First-principles data

| Compound | Symmetry | Case | Functional | Remark | Lowest phonon scattering resonance frequency (sharp or broad) from phase-shift analysis [THz] |
|---|---|---|---|---|---|
| 3C-SiC | F-43m | Ba at the Si position, charge state +2, 4 unpaired electrons | r²SCAN + T-matrix | not checked against measurements; the defect's scattering is probably a little low; a charged defect's resonance can depend on the cell's size; leaves out scattering by the defect's spin or reorientation | 3.1 |